{"formula": "rearranged form of amorphous Si3N4 with NH2 and NH, then modified (added HCl: 6.9 per nm²)", "case": "recoil ejection of SiCl2 from the surface, kick along the outward normal to the group SiCl2 as a whole, which has 2 Si-N bonds to the surface and whose Si lies 4.09 Å below the highest atom, 1.16 nm² cell at 0 K, one trajectory after a recoil of 28.07 eV", "xc": "r²SCAN molecular dynamics", "remark": "a learned potential made the glass", "SiCl exit angle relative to the normal as it clears the surface [degrees]": 17, "lateral KE of the ejected SiCl as it comes clear [eV]": 0.08, "internal kinetic energy of SiCl at the moment of escape [eV]": 0.65, "instantaneous kinetic energy of the substrate atoms as the SiCl breaks clear [eV]": 3.57, "maximum atomic displacement in the slab as the SiCl clears the surface [angstrom]": 3.76}
{"formula": "bilayer of GaSe-type Ga2SSe (S-Ga-Ga-Se from the bottom) on GaSe midway between AbbA BccB and AbbA CaaC stacking", "case": "anion positions in capital letters, lowest plane first, strained to remove the lattice mismatch", "xc": "optB86b-vdW", "remark": "not checked against measurements; sensitive to the choice of valence shells", "E_rel (reference: AbbA BccB stacking) [meV per unit cell]": 16.21, "perpendicular distance between facing atomic planes of neighbouring layers [angstrom]": 3.279}
{"formula": "amorphous Ga-Zn oxide (Ga:Zn = 5:1)", "case": "Ga atom (bonded to 4 O; 2.56 Å from the defect) at an O vacancy (charge +2; the missing O was bonded to 2 Ga and 1 Zn; nearest metals Zn at 2.1 Å, Ga at 2.4 Å, Ga at 2.6 Å, Ga at 2.9 Å and Ga at 3.2 Å)", "xc": "r2SCAN meta-GGA", "remark": "such values missed their lab check; a learned potential made the glass", "nuclear quadrupole coupling constant C_Q of ⁷¹Ga [MHz]": 25.1, "electric field gradient asymmetry parameter": 0.77}
{"formula": "polar orthorhombic (Pca21) Hf0.5Zr0.5O2 with Sr on 6.25% of the cation sites and W on 6.25% of the cation sites", "case": "zero external stress, random alloy modelled by one Hf14Zr14Sr2W2O64 SQS", "xc": "r²SCAN+rVV10", "mean strain-clamped static permittivity, electronic plus ionic": 25.7, "static relative permittivity ε_r along the long axis a at constant strain": 21.7, "static dielectric tensor component ε_22 at constant strain": 28.2, "clamped static relative permittivity along the polar axis c": 27.1}
{"formula": "AlInP2", "sg": "#115", "case": "germanium-for-phosphorus substitution", "xc": "DD-RSH-CAM", "remark": "this method missed its lab check", "ε(+1/0) − E_v [eV]": 0.36, "E_c − ε(+1/0) [eV]": 2.01, "ε(0/-1) − E_v [eV]": 0.77, "E_c − ε(0/-1) [eV]": 1.61}
{"formula": "amorphous InGaZnO_x (In/Ga/Zn molar ratio 1/1/2)", "case": "Zn atom (bonded to 4 O; 2.80 Å from the defect) at interstitial H (charge +1; as a hydroxyl; nearest metals Zn at 2.4 Å, Zn at 2.4 Å, Zn at 2.5 Å, In at 2.7 Å and Zn at 2.8 Å)", "xc": "r2SCAN meta-GGA", "remark": "such values missed their lab check; a learned potential made the glass; includes a lasting rearrangement of the glass; the sign means little, as η is near 1", "nuclear quadrupole coupling constant C_Q of ⁶⁷Zn [MHz]": -15.7, "electric field gradient asymmetry parameter": 0.92}
{"formula": "gaseous Mg(OH)(acac)", "case": "name: (acetylacetonato)(hydroxo)magnesium", "xc": "PBE0-D3(BJ)//ωB97X-D3(BJ)", "remark": "not checked against measurements", "IP_vert [eV]": 8.73, "first adiabatic ionization energy [eV]": 8.47, "electron affinity (adiabatic) [eV]": 0.34, "first VDE of the corresponding monoanion [eV]": 0.64}
{"formula": "hexagonal La2O3", "sg": "P-3m1", "case": "Hf on La's site next to a vacancy of La, charge -2, on the O site with 4 La at 2.37 to 2.45 Å", "xc": "r2SCAN meta-GGA", "remark": "such values missed their lab check, which had only other elements", "ΔE_B(La 3d) w.r.t. perfect bulk (initial-state approx., 1 atom, 5.9 Å from defect center) [eV]": -0.44}
{"formula": "SiON wet-etch step in which HF and H3O⁺ jointly cleave the Si-O bond of the model cluster Si(OH)3-OSi(NH2)3 in water", "case": "extra explicit H2O: 3, etchant: 1 mol/L, preassociated, mechanism: associative", "xc": "LC-ωPBE-D3(BJ)/SMD//B3LYP-D4", "remark": "this method missed its lab check; the change with temperature is unreliable", "log10 of the reaction rate per bond in 1/s from the Eyring equation at 80 °C with the preassociated etchant complex at 1 M": 7.8}
{"formula": "H-terminated Si0.5Ge0.5(100)-(2×1) with one H per dimer atom", "case": "etch step (*Si)2SiH2 → the surface without it + SiH2(g) (SiH2 leaving; once the site has reacted with 1 H2), reacting Si initially bonded to two H (1.49, 1.49 Å) and two Si (2.35, 2.35 Å), breaking the 2.35 Å bond, cell area 1.22 nm²", "xc": "rev-vdW-DF2//r²SCAN+rVV10", "remark": "r2SCAN+rVV10 missed its lab check on desorption; one random arrangement of the alloy", "energy of reaction to form the isolated products [eV]": 4.37}
{"formula": "amorphous phase of MgSiO3", "case": "reaction Mg-O + H2 → Mg-H + H-O of one molecule with one Mg-O bond, site-averaged over 3 representative bonds", "xc": "r²SCAN on r²SCAN+rVV10 geometries", "remark": "barely checked against measurements; a learned potential made the glass; probably about 0.2 eV too low, to judge by coupled cluster on molecules; the search is unsure in glasses with a metal; many such bonds gave no path; at some sites the attacked bond doesn't fully break; at some sites a higher saddle may lie on the way", "transition-state energy relative to the gas-phase molecule and pristine glass [eV]": 2.39}
{"formula": "Al3Ru2", "sg": "#139", "case": "vacancy-assisted potassium migration, occupying the Al lattice site, associated with a missing Al atom", "xc": "PBEsol on r²SCAN geometries", "remark": "the same calculation in r2SCAN missed its lab check; an upper bound", "extrinsic diffusion activation energy (fixed vacancy concentration) [eV]": 0.94}
{"formula": "alpha-cristobalite SiO2 (101) surface carrying 4.9 × 10¹⁴ single silanols/cm²", "case": "band of the symmetric Ru-C stretch of C bonded to O and Ru (one mode per cell) at the reacting site before the step O-Ru(C5H5)(CO)2* + H2O → O-Ru(OH)(CO)2* + CpH (earlier: RuCpEt(CO)2 binds at O-H and loses Et as C2H6), computational cell 1.6 nm² in area", "xc": "r²SCAN+rVV10", "remark": "such values missed their lab check in r2SCAN+rVV10; less sure, as it couples to atoms that were held", "harmonic wavenumber [1/cm]": 494, "harmonic wavenumber ν̃ of the deuterated analogue (D instead of H) [1/cm]": 492}
{"formula": "bare diamond(100) with an (2×1) reconstruction of symmetric dimers", "case": "C atom (in C2H5S; bonded to 2 H, C and S) of reacted EtSH (split into C2H5S (on C) and H (on C)), adsorbed at a surface density of 0.99 × 10¹⁴ per cm²", "xc": "HSE06 ΔSCF on r²SCAN+rVV10 geometries", "remark": "its lab check passed, but had no case like this; other products may be lower", "C 1s BE (vs. E_vac of the adsorbate-free surface, one-point calibration to experiment) [eV]": 290.55, "C 1s core-level shift with respect to the substrate line [eV]": -0.45}
{"formula": "near-interfacial V_O defect with one N atom added, a-HfO2 on a-SiO2, model #2", "case": "distance from interface 1 into the amorphous HfO2: 0.3 Å", "xc": "HISS", "remark": "one site in one model; not checked against measurements", "N binding energy at fixed charge state q = +1 (free-atom reference, positive = bound) [eV]": 5.06, "N binding energy at fixed charge state q = 0 (free-atom reference, positive = bound) [eV]": 5.56, "binding energy of N relative to a free N atom (positive if bound), Fermi level at the CBM of amorphous HfO2 [eV]": 8.71}
{"formula": "fluorinated monoclinic HfO2(001), with 7.6 bridging F per nm², then modified (O replaced by 2 F: 0.9 per nm²)", "case": "recoil ejection of HfF from the surface, kick along the outward normal to the group HfF as a whole with ligands that it shared with its neighbours, which has 5 Hf-O, 1 Hf-F and 1 F-Hf bonds to the surface and whose Hf lies 2.23 Å below the highest atom, 1.06 nm² cell at 0 K", "xc": "r2SCAN meta-GGA", "mean length of its Hf-O bonds to the surface before the kick [angstrom]": 2.14, "Hf–F bond length to the surface before the recoil [angstrom]": 2.14, "F–Hf bond length to the surface before the recoil [angstrom]": 2.09, "d_Hf–F (intragroup, before kick) [angstrom]": 2.05, "sum of Bader charges over the group's atoms prior to recoil [e]": 1.92, "initial Bader charge of the Hf recoil atom [e]": 2.65}